crystal & symmetry & case & method & result \\
\hline
Fe₁₃Mn₃ & No. 123 & -0.75% biaxial strain parallel to (001) & MEAM (force field) & total energy per atom referenced to zero strain 0.857 meV per atom; ⟨σ∥⟩ (tension positive) -1.539 GPa \\
MgSc₄Se₈Zn & No. 216 & -1% biaxial strain parallel to (001) & GGA-PBEsol & directional harmonic mean hole mass ⟨1/mh*⟩⁻¹ 0.334 m_e; total energy per atom referenced to zero strain 1.093 meV per atom; ⟨σ∥⟩ (tension positive) -0.698 GPa \\